Calculated properties

Compound	Space group	Method	E_f [eV/atom]
Sr3SnGeN2	P2_1/m	DFT-PBEsol	-0.72